Computed values

formula & symmetry & method & result \\
\hline
tetragonal FeRu$_{4}$In$_{5}$ & P4/mmm & MS-PBEl & density of states within about 0.2 eV of the Fermi energy 0.745 states/eV per atom; spin polarisation of the electronic states near the Fermi level -13.49 %; maximum local spin moment 2.473 Bohr magnetons \\
Zn6STeSe4 & C2/m & DFT-PBEsol & density of states within about 0.4 eV of the Fermi energy 0.328 states/eV per atom \\